Crystal; Space group; System; Method; Result
(100)-oriented Fe2 Gd1 Ge2 surface; I4/mmm; slab thickness = 4.0 Å; DFT (PBEsol); "mean distance to the nearest neighbour 2.432 Å; distance between the film's outermost nuclei 2.839 Å; shortest distance between two atoms 2.369 Å"
(010)-oriented Be1 Hg1 Te3 Zn1 surface; Cm; slab thickness = 6.4 Å; DFT (r2SCAN); "mean distance to the nearest neighbour 2.515 Å; distance between the film's outermost nuclei 4.877 Å; shortest distance between two atoms 2.375 Å"
(001)-oriented NaCl-type CdS surface; -; slab thickness = 13.6 Å; DFT (PBEsol); "mean distance to the nearest neighbour 2.659 Å; distance between the film's outermost nuclei 10.90 Å; shortest distance between two atoms 2.608 Å"
Pt1 S1 Se1; P3m1; ultrathin sheet, 3-layer stack; rev-vdW-DF2; "mean distance to the nearest neighbour 2.457 Å; height between the outermost atoms 12.55 Å; mean spacing of the layers 5.001 Å"